Computed values

According to rev-vdW-DF2, Ru(PF3)5 adsorbed on Ru(0001) precovered with 5.0 O per nm² (1.59 nm² cell) has a longest Ru-P bond length within the adsorbate of 2.27 Å and a longest F-P bond length within the adsorbate of 1.61 Å.